When wurtzite-structure GaN with 45.8% of its cation sites occupied by Sc (unstressed single-domain crystal, disorder represented by a single Ga$_{26}$Sc$_{22}$N$_{48}$ quasirandom cell) is calculated with HSE06 (remark: not checked against measurements), the elastic constant C11 is 276 GPa, the elastic constant C12 is 141 GPa, the elastic constant C13 is 127 GPa, the elastic constant C33 is 190 GPa and the elastic constant C44 is 81 GPa. When gaseous PH2Cl⁺ (doublet, cation of: chlorophosphine) is calculated with ωB97X-D3(BJ), the harmonic wavenumber (mode 1 of 6 in ascending order) is 672 cm-1, the harmonic wavenumber (mode 2 of 6 in ascending order) is 744 cm-1, the harmonic wavenumber (mode 3 of 6 in ascending order) is 754 cm-1, the harmonic wavenumber (mode 4 of 6 in ascending order) is 1056 cm-1, the harmonic wavenumber (mode 5 of 6 in ascending order) is 2482 cm-1 and the harmonic wavenumber (mode 6 of 6 in ascending order) is 2535 cm-1. We ran r2SCAN on a Ga atom (bonded to 4 O; 3.51 Å from the defect) at an O vacancy (charge 0; the missing O was bonded to 1 In, 1 Ga and 2 Zn; nearest metals Ga at 1.6 Å, Zn at 1.8 Å, In at 2.2 Å, Zn at 2.6 Å and Ga at 3.5 Å) in InGaZnO$_4$ (amorphous, low density, 5.53 g/cm³) (remark: such values missed their lab check; a learned potential made the glass) and found that its quadrupole coupling C_Q of ⁷¹Ga is -7.5 MHz and its field-gradient asymmetry η is 0.66. When the gas-phase reaction ReCp(C2H4)(CO)2 → ReCp(CO)2 + C2H4 is calculated with PBE0-D3(BJ) (remark: not checked against measurements), the bond dissociation enthalpy at 298 K is 226.4 kJ/mol and the reaction entropy at 298 K and 1 bar is 169 J/(mol K).